First-principles data

At the r²SCAN level, Sr2ZrTiO6 [Amm2] (input geometry with Cm symmetry) shows an E − E(Amm2) of 0.00 meV/atom. According to PBEsol, cubic barium titanate has an E − E(Amm2) of 3.47 meV/atom. At the PBE level, strontium zirconate [R3m] shows an E − E(Amm2) of 0.19 meV/atom. At the PBEsol level, PZT 50/50 [R3m] shows an E − E(Amm2) of -5.52 meV/atom. According to r²SCAN+D3(BJ)-ATM, NaLaZr2O6 [Fm-3m] has an E − E(Amm2) of 98.26 meV/atom. At the LDA level, Pb2SSe [R-3m] (remark: doubtful: it includes the strain energy of another functional's geometry) shows an E − E(Amm2) of -48.61 meV/atom.